Calculated properties

Crystal	Space group	Case	Method	Remark	Result
Ti2Rh(001) slab	Cmcm	8.7 Å thick film	PBEsol	-	work function 4.4 eV
brownmillerite-type Ca2Al2O5	-	-	ωB97X	-	calculated widest gap near the Fermi level 10.30 eV; calculated gap between filled and empty levels 10.30 eV
ordered W0.2Mo0.8Rh	P4/mmm	-	HSE06	-	bulk modulus 311 GPa
Y4Cu2ZnGa	R-3m	-	HSE06	-	density of states within about 0.4 eV of the Fermi level 0.556 states/eV per atom
Y5ScAsS5	P1	-	r2SCAN	-	volume 21 Å³ per atom
MoNi14Ga	P4/mmm	Pt_Ni (site 1 of 5), 1 out of 28	PBEsol+DMFT	-	largest lasting moment of a d shell in the paramagnet 0.420 μB; largest instantaneous moment of a d shell 1.792 μB
MgY2Cu2	P4/mbm	(100) surface, 11.4 Å film	LDA	doubtful: it includes the strain energy of another functional's geometry	surface energy 1.4 J/m²
BaCaZn2Ga2	P-3m1	Tl_Ga, 1 out of 8	HSE06	-	substitution energy 0.2 eV
In3Al3P5As	Pmm2	neutral V_P (site 3 of 5), 24-atom simulation cell, with respect to the elemental phases	r2SCAN	-	formation energy 4.4 eV
FeCo4Ge	C2/m	-	r2SCAN	-	calculated band gap 0.0 eV
ordered In0.5Ga0.5S	P2_1/m	-	PBEsol	-	transverse speed of sound in a polycrystal 1.357 km/s; elastic Debye temperature 151.3 K
La8PtAu2(110) slab	C2/m	10.0 Å thick film	r2SCAN	-	work function 2.7 eV
Y2IrGe	P2_1/m	-	PBEsol	-	elastic Debye temperature 228.7 K
PdPt3Se8	R-3	-	PBEsol	-	density of states within about 0.4 eV of the Fermi level 0.586 states/eV per atom; Poisson's ratio (Hill average) 0.371; longitudinal speed of sound in a polycrystal 4.215 km/s; transverse speed of sound in a polycrystal 1.906 km/s; elastic Debye temperature 238.7 K
Pd5InGe	P4/mmm	neutral Pd_In, 28-atom simulation cell, with respect to the elemental phases	PET-MAD-S 1.6 (machine-learned potential)	-	formation energy 2.0 eV
NiCu2(0001) slab	P-3m1	12.2 Å thick film	r²SCAN+rVV10	doubtful	work function 5.0 eV